Simulation summary

[r2SCAN+rVV10] SnAs2 (space group Pa-3): Sn 5s PDOS per atom integrated over occupied states = 1.4, mean energy of the filled tin 5s states measured from the Fermi level = -7.91 eV, Sn 5p PDOS per atom integrated over occupied states = 2.2, As 4s PDOS per atom integrated over occupied states = 1.7, mean energy of the filled arsenic 4s states measured from the Fermi level = -11.06 eV, As 4p PDOS per atom integrated over occupied states = 3.5
[r2SCAN+rVV10] BaYS2 (space group R-3m): Ba 5p PDOS per atom integrated over occupied states = 6.0, mean energy of the filled barium 5p states measured from the Fermi level = -14.33 eV, Y 4d PDOS per atom integrated over occupied states = 2.0, S 3p PDOS per atom integrated over occupied states = 5.0, mean energy of the filled sulfur 3p states measured from the Fermi level = -4.64 eV
[r2SCAN] tetragonal Zn₂GaSiAs₄ (space group I-42m, #121): As 4s PDOS per atom integrated over occupied states = 1.6, mean energy of the filled arsenic 4s states measured from the Fermi level = -10.74 eV, As 4p PDOS per atom integrated over occupied states = 4.0, mean energy of the filled arsenic 4p states measured from the Fermi level = -2.71 eV
[r2SCAN+rVV10] tetragonal ThNAt (space group P4/nmm, #129): At 6p PDOS per atom integrated over occupied states = 5.2, occupied At 6p band center relative to the valence band maximum = -1.79 eV
[r2SCAN] tetragonal LaNiRhSbP (space group P4/nmm, #129): La 5d PDOS per atom integrated over occupied states = 2.3, mean energy of the filled lanthanum 5d states measured from the Fermi level = -2.78 eV, La 4f PDOS per atom integrated over occupied states = 0.2, mean energy of the filled lanthanum 4f states measured from the Fermi level = -1.90 eV, Ni 3d PDOS per atom integrated over occupied states = 9.0, mean energy of the filled nickel 3d states measured from the Fermi level = -1.69 eV
[r2SCAN+rVV10] trigonal Cm₂SiAt₂ (space group P-3m1, #164): At 6p PDOS per atom integrated over occupied states = 5.1, mean energy of the filled astatine 6p states measured from the Fermi level = -3.08 eV
[r2SCAN] trigonal Ca₂Pd₆Sn (space group P-3m1, #164): Pd 4d PDOS per atom integrated over occupied states = 9.5, mean energy of the filled palladium 4d states measured from the Fermi level = -2.62 eV, Sn 5s PDOS per atom integrated over occupied states = 1.4, mean energy of the filled tin 5s states measured from the Fermi level = -8.09 eV, Sn 5p PDOS per atom integrated over occupied states = 2.7, mean energy of the filled tin 5p states measured from the Fermi level = -3.71 eV
[r2SCAN] orthorhombic Mn₅Rh (space group Cmmm, #65): Mn 3d PDOS per atom integrated over occupied states = 5.6, mean energy of the filled manganese 3d states measured from the Fermi level = -3.48 eV, Rh 4d PDOS per atom integrated over occupied states = 8.5, mean energy of the filled rhodium 4d states measured from the Fermi level = -3.03 eV
[r2SCAN] orthorhombic Ba₂GaSi₃ (space group Fmmm, #69): Ba 5p PDOS per atom integrated over occupied states = 6.0, mean energy of the filled barium 5p states measured from the Fermi level = -13.81 eV, Ga 4s PDOS per atom integrated over occupied states = 1.1, mean energy of the filled gallium 4s states measured from the Fermi level = -7.60 eV, Ga 4p PDOS per atom integrated over occupied states = 2.7, mean energy of the filled gallium 4p states measured from the Fermi level = -3.37 eV
[r2SCAN] AgNi2Te3 (space group P-3m1): Ag 4d PDOS per atom integrated over occupied states = 9.9, mean energy of the filled silver 4d states measured from the Fermi level = -4.08 eV, Ni 3d PDOS per atom integrated over occupied states = 8.9, mean energy of the filled nickel 3d states measured from the Fermi level = -1.83 eV, Te 5s PDOS per atom integrated over occupied states = 1.9, mean energy of the filled tellurium 5s states measured from the Fermi level = -11.54 eV
[r2SCAN] NiAu5In4 (space group C2/m): Ni 3d PDOS per atom integrated over occupied states = 8.9, mean energy of the filled nickel 3d states measured from the Fermi level = -1.79 eV, Au 5d PDOS per atom integrated over occupied states = 9.6, mean energy of the filled gold 5d states measured from the Fermi level = -4.74 eV, In 5s PDOS per atom integrated over occupied states = 1.3, mean energy of the filled indium 5s states measured from the Fermi level = -5.51 eV
[r2SCAN] cubic Ca₂Pd₆B (space group Fm-3m, #225): Pd 4d PDOS per atom integrated over occupied states = 9.4, mean energy of the filled palladium 4d states measured from the Fermi level = -2.81 eV, B 2p PDOS per atom integrated over occupied states = 2.4, mean energy of the filled boron 2p states measured from the Fermi level = -4.49 eV
[r2SCAN] tetragonal ScZr₂AuN (space group P4/mmm, #123): N 2p PDOS per atom integrated over occupied states = 4.1, mean energy of the filled nitrogen 2p states measured from the Fermi level = -4.95 eV
[r2SCAN] LaAg8In3 (space group P3m1): La 5d PDOS per atom integrated over occupied states = 2.3, mean energy of the filled lanthanum 5d states measured from the Fermi level = -2.56 eV, La 4f PDOS per atom integrated over occupied states = 0.2, mean energy of the filled lanthanum 4f states measured from the Fermi level = -2.00 eV, Ag 4d PDOS per atom integrated over occupied states = 9.8, mean energy of the filled silver 4d states measured from the Fermi level = -4.97 eV
[r2SCAN] rhombohedral LiTl₃Zr₃S₈ (space group R-3m, #166): Tl 6s PDOS per atom integrated over occupied states = 1.8, occupied Tl 6s band center relative to the valence band maximum = -4.68 eV, Tl 6p PDOS per atom integrated over occupied states = 0.9, Zr 4d PDOS per atom integrated over occupied states = 2.6, S 3p PDOS per atom integrated over occupied states = 4.7, occupied S 3p band center relative to the valence band maximum = -2.50 eV
[r2SCAN] Na2LuWO4(PO4) (space group Ibca): Lu 5d PDOS per atom integrated over occupied states = 1.2, occupied Lu 5d band center relative to the valence band maximum = -3.05 eV, Lu 4f PDOS per atom integrated over occupied states = 14, occupied Lu 4f band center relative to the valence band maximum = -1.29 eV, W 5d PDOS per atom integrated over occupied states = 3.2, occupied W 5d band center relative to the valence band maximum = -3.27 eV